DFT results

When In$_{6}$TeSe$_{2}$S$_{3}$ [Cm] is calculated with PBE+D3(BJ), the CBM effective mass is 0.09 m0.

We ran PBEsol+D3(BJ) on Ge$_{2}$ZnO$_{3}$ [C2/m] and found that its CBM effective mass is 1.04 m0.

When ScBa2TaO6 [Pmm2] is calculated with LAK, the CBM effective mass is 0.76 m0.

We ran DFT-PBEsol on NaCl-type CaSe and found that its CBM effective mass is 0.37 m0.